diamond cubic Si (space group Fd-3m), Zn on Si's site next to interstitial Cu, charge 0, spin 1/2, about Cs symmetry, nucleus: Si with 4 Si at 2.35 to 2.36 Å, 3.81 Å from the atom with the most spin, mean of 2 alike | HSE06 (remark: the isotropic part lacks core polarization) | isotropic hyperfine interaction with the ²⁹Si nucleus -6.56 MHz | axial component b of the ²⁹Si hyperfine tensor (A∥ = a + 2b) -2.48 MHz
4H-SiC, tungsten at the silicon position (W_Si), 4H polytype, charge 0, spin 1, on the quasi-cubic site of Si, about C3v symmetry, nucleus: Si with 4 C at 1.87 to 1.91 Å, 3.03 Å from the atom with the most spin, mean of 3 alike | PBEsol on HSE06 geometries (remark: the isotropic part lacks core polarization) | isotropic hyperfine interaction with the ²⁹Si nucleus -38.6 MHz | axial component b of the ²⁹Si hyperfine tensor (A∥ = a + 2b) -1.33 MHz